{"compound": "NiAl (CsCl-type) Σ7(321)[-111] STGB with Ru substituted for Al", "system": "number of solute atoms per unit GB area = 1.09 nm⁻²", "method": "GGA-PBEsol", "remark": "not checked against measurements", "segregation energy from the same sort of site in bulk NiAl (negative if bound) at the most stable site [eV]": -0.54}